[r2SCAN meta-GGA] monoclinic LiGaSiO4 (C2/m, monoclinic), neutral lithium vacancy, periodic cell with 28 atoms: mean outward relaxation of the nearest neighbours around the defect = 0.055 angstrom, maximum host-atom displacement Δr_max = 0.076 angstrom
[r2SCAN meta-GGA] tetragonal ThGeSe (I4/mmm, tetragonal), neutral thorium vacancy, periodic cell with 30 atoms: mean outward relaxation of the nearest neighbours around the defect = 0.033 angstrom, maximum host-atom displacement Δr_max = 0.127 angstrom
[r2SCAN meta-GGA] trigonal HfTi2N3 (hafnium titanium nitride) (P-3m1, trigonal), neutral antisite hafnium on the titanium sublattice, periodic cell with 24 atoms: mean outward relaxation of the nearest neighbours around the defect = 0.025 angstrom, maximum host-atom displacement Δr_max = 0.053 angstrom
[DFT (PBEsol)] rhombohedral NaTlO2 (sodium thallium oxide) (R-3m, rhombohedral), neutral oxygen vacancy, periodic cell with 28 atoms: mean outward relaxation of the nearest neighbours around the defect = 0.055 angstrom, maximum host-atom displacement Δr_max = 0.131 angstrom
[DFT (PBEsol)] trigonal Ti2HfCN2 (P-3m1, trigonal), neutral titanium vacancy, periodic cell with 24 atoms: mean outward relaxation of the nearest neighbours around the defect = 0.076 angstrom, maximum host-atom displacement Δr_max = 0.099 angstrom
[DFT (PBE)] monoclinic CoAuSi4 (cobalt gold silicide) (C2/m, monoclinic), neutral antisite silicon on the gold sublattice, -0.8% biaxial strain in the (10-10) plane of the ordered structure, 24-atom supercell: mean outward relaxation of the nearest neighbours around the defect = -0.042 angstrom, maximum host-atom displacement Δr_max = 0.072 angstrom
[DFT (PBEsol)] trigonal InAlSb2 (indium aluminum antimonide) (P3m1, trigonal), neutral aluminum vacancy, periodic cell with 36 atoms: mean outward relaxation of the nearest neighbours around the defect = -0.377 angstrom, maximum host-atom displacement Δr_max = 1.131 angstrom
[DFT (PBEsol)] TaNbCo4 (F-43m), neutral Nb-on-Co antisite, 24-atom cell: mean outward relaxation of the nearest neighbours around the defect = 0.034 angstrom, maximum host-atom displacement Δr_max = 0.115 angstrom
[DFT (PBE)] Ga2AsSb (P3m1), neutral Ga vacancy (next to 1 As and 3 Sb), 36-atom cell: mean outward relaxation of the nearest neighbours around the defect = -0.360 angstrom, maximum host-atom displacement Δr_max = 0.392 angstrom
[DFT (PBE)] Ga2Al2As3Sb (R3m), neutral As vacancy (site 3 of 3), 32-atom cell: mean outward relaxation of the nearest neighbours around the defect = -0.182 angstrom, maximum host-atom displacement Δr_max = 0.580 angstrom
[r2SCAN meta-GGA] tetragonal ZrOS (P4/nmm, tetragonal), neutral zirconium vacancy, periodic cell with 24 atoms: mean outward relaxation of the nearest neighbours around the defect = 0.177 angstrom, maximum host-atom displacement Δr_max = 0.177 angstrom
[PBE+D3(BJ)] trigonal WMo3Se6Te2 (P3m1, trigonal), neutral antisite tungsten on the molybdenum sublattice (site 1 of 3), periodic cell with 36 atoms: mean outward relaxation of the nearest neighbours around the defect = 0.005 angstrom, maximum host-atom displacement Δr_max = 0.006 angstrom
[DFT (PBEsol)] O-form P2O5, neutral oxygen vacancy (site 3 of 3), periodic cell with 42 atoms: mean outward relaxation of the nearest neighbours around the defect = -0.254 angstrom, maximum host-atom displacement Δr_max = 0.362 angstrom
[r2SCAN meta-GGA] tetragonal ThAl4C4 (thorium aluminum carbide) (I4/m, tetragonal), neutral carbon vacancy, periodic cell with 27 atoms: mean outward relaxation of the nearest neighbours around the defect = 0.091 angstrom, maximum host-atom displacement Δr_max = 0.233 angstrom
[r2SCAN meta-GGA] rhombohedral Hf3TiC2N2 (R3m, rhombohedral), neutral hafnium vacancy (site 3 of 3), periodic cell with 32 atoms: mean outward relaxation of the nearest neighbours around the defect = 0.095 angstrom, maximum host-atom displacement Δr_max = 0.113 angstrom
[r2SCAN meta-GGA] orthorhombic WMoSi4 (tungsten molybdenum silicide) (Cmmm, orthorhombic), neutral silicon vacancy (next to 2 Mo, 5 Si and 3 W), periodic cell with 36 atoms: mean outward relaxation of the nearest neighbours around the defect = -0.023 angstrom, maximum host-atom displacement Δr_max = 0.143 angstrom